AuMgRbSe2 (space group #67) by SOGGA → mean atomic volume 27.0 Å^3/atom
GaScTe3 (space group #36) by r2SCAN+rVV10 → mean atomic volume 31.1 Å^3/atom
Ca2CuGaRh (space group #44) by DFT (PBEsol) → mean atomic volume 20.0 Å^3/atom
HfAgCu (space group I4mm) by AM05 → mean atomic volume 16.2 Å^3/atom
MgScCu4 (space group F-43m), +2% uniaxial strain along [111] by DFT (PBEsol) → mean atomic volume 14.2 Å^3/atom
Cu2GeS3 (space group Imm2), -1.2% uniaxial strain along [001] by r2SCAN+rVV10 → mean atomic volume 18.0 Å^3/atom
MgRh2In (space group Fm-3m) by HSEsol → mean atomic volume 15.1 Å^3/atom
GeO6Se2 (space group #14), (100) plane strained biaxially by -0.5% by DFT (r2SCAN) → mean atomic volume 14.0 Å^3/atom